With LAK on r2SCAN geometries, we obtain for an In atom (neighbours O at 2.08, 2.11, 2.12, 2.19 and 2.27 Å; nearest metal Ga at 2.93 Å; 5.14 Å from the defect) at an O vacancy (charge +1; the missing O was bonded to 1 In, 2 Ga and 1 Zn; nearest metals Ga at 2.0 Å, In at 2.4 Å, Ga at 2.5 Å, Ga at 2.8 Å and Zn at 2.9 Å) in amorphous InGaZnO4 (remark: not checked against measurements; a learned potential made the glass; it may ionize in a larger cell; the isotropic part lacks core polarization; this form is never the stable one in HSE06) an isotropic hyperfine constant A_iso of ¹¹⁵In of 114 MHz, a ¹¹⁵In A-tensor principal value (smallest by absolute value) of 110 MHz, a ¹¹⁵In A-tensor principal value (middle by absolute value) of 110 MHz and an A_max(¹¹⁵In) (hyperfine principal value of largest magnitude) of 123 MHz.